DFT results

When orthorhombic BeAl2SiO6 in Pmna, No. 53 is calculated with TASK, the computed excess of the least direct gap over the band gap in TASK is 0.00 eV.